CuZn2BS4 in I-4 by HSEsol -> bulk modulus 100 GPa